At the RPBE on r²SCAN geometries level, the aluminum recoil atom in aluminum nitride (AlN) (space group P63mc, #186) (wurtzite phase, 61.6 eV PKA bonded to 4 N, 192 atoms, T = 0 K, launched ~3° off [11-20] and 33° off the vector to a bonded neighbor, aimed to miss the Al atom 3.1 Å ahead by 0.2 Å, one MD run) (remark: not checked against measurements) shows a trajectory maximum of E_pot − E_pot(perfect crystal) of 42.69 eV.
At the r²SCAN level, a recoiling Si atom in Si (space group Fd-3m) (bonded to 4 Si, 144-atom cell at 0 K, kicked along [0.78 0.26 1], 25° from pointing at a bonded neighbour, on a line that passes 0.9 Å from the Si atom 3.7 Å ahead, one trajectory after a recoil of 20.6 eV) (remark: not checked against measurements) shows a trajectory maximum of E_pot − E_pot(perfect crystal) of 17.99 eV.
At the r²SCAN molecular dynamics level, the carbon recoil atom in silicon carbide (SiC) (space group P63mc, #186) (4H polytype, on one of the polytype's inequivalent sites, bonded to 4 Si, 192-atom cell at 0 K, kicked about 3° off [11-20], 36° from pointing at a bonded neighbour, on a line that passes 0.2 Å from the C atom 3.1 Å ahead, one trajectory after a recoil of 20.6 eV) shows a ΔE_pot at 23.69 fs (relative to the pristine crystal) of 16.57 eV, a ΔE_pot at 37.62 fs (relative to the pristine crystal) of 15.91 eV, a ΔE_pot at 53.63 fs (relative to the pristine crystal) of 17.20 eV, a ΔE_pot at 82.13 fs (relative to the pristine crystal) of 15.41 eV, a ΔE_pot at 122.87 fs (relative to the pristine crystal) of 15.23 eV and a ΔE_pot at 180.45 fs (relative to the pristine crystal) of 14.90 eV.
At the r²SCAN molecular dynamics level, the silicon recoil atom in SiGe (space group F-43m, #216) (one 10.9 eV recoil event along [0.34 0.92 -1] in a 144-atom cell at 0 K, 4-fold coordinated by Ge, launched 49° from the vector to a bonded neighbour, initial line of flight passing 1.0 Å from the Si atom 3.8 Å ahead) shows a ΔE_pot at 415.38 fs (relative to the pristine crystal) of 8.63 eV.